First-principles data

PBEsol run on α-cristobalite SiO2(101) slab bearing 4.9 single silanols (≡Si-OH) per square nanometer of surface, band of the Si-O stretch of OH bonded to Si (mixed with the motion of the slab's own bonds; the higher in wavenumber of 2 such; one mode per cell) at the reacting site after the step O-HfCl3* + iPrOH → O-HfCl2(OiPr)* + HCl (earlier: HfCl4 binds at O-H and loses Cl as HCl), 1.6 nm² supercell (remark: not checked against measurements; another conformer than in r2SCAN+rVV10; the product may have lower forms) finished: IR intensity per cell with the field normal to the surface = 1.1 km/mol